First-principles data

r2SCAN+rVV10 predicts that CoRhSe4 [P2/m] has a mean net atomic charge of Co from Bader analysis of 0.53 e, a mean net atomic charge of Rh from Bader analysis of 0.29 e and a mean net atomic charge of Se from Bader analysis of -0.21 e.